Simulation summary

Within revPBE, a (10-10)-oriented surface of trigonal C3 Nb1 Ta2 (P-3m1) (d_slab = 8.2 Å) is found to have a density of states within about 0.2 eV of the Fermi level of 0.338 states/eV per atom.
tetragonal Ge1 Si1 W1 (I4mm) was studied in LDA, where its density of states within about 0.2 eV of the Fermi level equals 0.169 states/eV per atom and its mean Fermi velocity equals 4.937 10⁵ m/s.
A (010)-oriented surface of orthorhombic V1 W1 (Cmmm) (d_slab = 11.0 Å) was studied in PBEsol, where its density of states within about 0.2 eV of the Fermi level equals 0.875 states/eV per atom.
HfNbN2 (P-6m2) was studied in PBE, where its density of states within about 0.2 eV of the Fermi level equals 0.350 states/eV per atom and its mean Fermi velocity equals 4.511 10⁵ m/s.
hexagonal Hg2 Na1 (P6/mmm) was studied in revPBE, where its density of states within about 0.2 eV of the Fermi level equals 0.314 states/eV per atom and its mean Fermi velocity equals 10.48 10⁵ m/s.
Within PBE, a (100)-oriented surface of orthorhombic Al1 Si2 Y2 (Immm) (d_slab = 8.1 Å) (remark: doubtful) is found to have a density of states within about 0.2 eV of the Fermi level of 0.628 states/eV per atom.
Within PBE, bcc chromium (remark: doubtful) is found to have a density of states within about 0.2 eV of the Fermi level of 0.701 states/eV per atom and a mean Fermi velocity of 5.223 10⁵ m/s.
Ti2CN (P4/mmm) was studied in PBEsol, where its density of states within about 0.2 eV of the Fermi level equals 0.306 states/eV per atom and its mean Fermi velocity equals 6.123 10⁵ m/s.
CdI2-type iron(II) bromide was studied in r2SCAN+rVV10, where its density of states within about 0.2 eV of the Fermi level equals 0.839 states/eV per atom, its mean Fermi velocity equals 1.539 10⁵ m/s, its spin polarisation near the Fermi level equals -100 % and its largest spin moment on one atom equals 3.579 μB. As measured, FeBr2 (P-3m1) has an ordered moment of 4.2 μB (for Fe, 4.2 K).
Within LDA, tetragonal As1 Cl1 Fe2 (P4mm) is found to have a density of states within about 0.2 eV of the Fermi level of 0.565 states/eV per atom, a mean Fermi velocity of 2.622 10⁵ m/s, a spin polarisation near the Fermi level of -1.24 % and a largest spin moment on one atom of 2.192 μB.
Within PBEsol, a (111)-oriented surface of Cu3Au-type Pt3Zn (d_slab = 8.9 Å) is found to have a density of states within about 0.2 eV of the Fermi level of 0.918 states/eV per atom.
Within LDA, a (110)-oriented surface of tetragonal Hf1 N2 Ti1 (P4/mmm) (d_slab = 8.8 Å) is found to have a density of states within about 0.2 eV of the Fermi level of 0.455 states/eV per atom.
Within WC, tetragonal Ru2 Si2 Y1 (I4/mmm) is found to have a density of states within about 0.2 eV of the Fermi level of 0.503 states/eV per atom.
The (010) surface of CV2 (Pbcn) (8.5 Å film) was studied in PBEsol, where its density of states within about 0.2 eV of the Fermi level equals 0.819 states/eV per atom.
Within PBEsol, tetragonal Ag2 As2 Ba1 (I4/mmm) is found to have a density of states within about 0.2 eV of the Fermi level of 0.413 states/eV per atom.
Within PBEsol, the (11-20) surface of HfAl (P-6m2) (9.2 Å film) is found to have a density of states within about 0.2 eV of the Fermi level of 0.693 states/eV per atom.
monoclinic Al2 Cu1 Pt1 (P21) was studied in PBEsol, where its density of states within about 0.2 eV of the Fermi level equals 0.260 states/eV per atom.
A freestanding sheet of monoclinic Hf1 S4 V1 (P2/c) (2-layer stack) was studied in PBE+D3(BJ), where its density of states within about 0.2 eV of the Fermi level equals 0.388 states/eV per atom, its spin polarisation near the Fermi level equals 93.76 % and its largest spin moment on one atom equals 1.012 μB.
Within LDA, tetragonal Ni2 S1 Se1 (P4mm) is found to have a density of states within about 0.2 eV of the Fermi level of 1.173 states/eV per atom and a mean Fermi velocity of 3.158 10⁵ m/s.
Within PBEsol, a (010) film of TaWSi4 (about 8 Å thick ({001} on the underlying tetragonal axes), with Ge for the outermost Si) (remark: doubtful) is found to have a density of states within about 0.2 eV of the Fermi level of 0.441 states/eV per atom.
A (100)-oriented surface of monoclinic Ag1 Al1 Cu1 (C2/m) (d_slab = 6.6 Å) was studied in PBEsol, where its density of states within about 0.2 eV of the Fermi level equals 0.309 states/eV per atom.
A (100)-oriented surface of orthorhombic Ge1 Pd2 Si1 (Pmn21) (d_slab = 6.9 Å) was studied in PBE, where its density of states within about 0.2 eV of the Fermi level equals 0.351 states/eV per atom.
A (11-20)-oriented surface of rhombohedral C1 Si4 (R3m) (d_slab = 5.2 Å) was studied in PBEsol, where its density of states within about 0.2 eV of the Fermi level equals 0.157 states/eV per atom.
Within PBEsol, tetragonal Au2 Mn1 (I4/mmm) is found to have a density of states within about 0.2 eV of the Fermi level of 0.312 states/eV per atom, a mean Fermi velocity of 8.005 10⁵ m/s, a spin polarisation near the Fermi level of -1.37 % and a largest spin moment on one atom of 3.787 μB. In experiments on Au2 Mn1 (I4/mmm), the ordered moment is 3.04 μB (tetragonal, for Mn, 290 K).
Within PBE, a (100)-oriented surface of tetragonal Ni2 Si2 Y1 (I4/mmm) (d_slab = 7.9 Å) is found to have a density of states within about 0.2 eV of the Fermi level of 0.646 states/eV per atom.
Within PBE, a (100)-oriented surface of monoclinic Hf5 N6 Nb1 (C2/m) (d_slab = 14.2 Å) is found to have a density of states within about 0.2 eV of the Fermi level of 0.475 states/eV per atom.
Within r2SCAN, a (100)-oriented surface of murashkoite (iron monophosphide) (d_slab = 5.1 Å) (remark: not the ground state) is found to have a density of states within about 0.2 eV of the Fermi level of 0.757 states/eV per atom, a spin polarisation near the Fermi level of -61.36 % and a largest spin moment on one atom of 1.784 μB.
Within PBEsol, a (001)-oriented surface of rock-salt zirconium nitride (d_slab = 11.4 Å) is found to have a density of states within about 0.2 eV of the Fermi level of 0.339 states/eV per atom.
rhombohedral As2 B1 In1 (R3m) was studied in LDA, where its density of states within about 0.2 eV of the Fermi level equals 0.129 states/eV per atom.
Within RPBE, hexagonal close-packed rhodium is found to have a density of states within about 0.2 eV of the Fermi level of 1.633 states/eV per atom.
rhombohedral Ga1 In1 Te2 (R-3m) was studied in r2SCAN+rVV10, where its density of states within about 0.2 eV of the Fermi level equals 0.422 states/eV per atom and its mean Fermi velocity equals 8.715 10⁵ m/s.
Within PBEsol, a (11-20)-oriented surface of delafossite PdCoO2 (R-3m) (d_slab = 7.2 Å) is found to have a density of states within about 0.2 eV of the Fermi level of 0.676 states/eV per atom.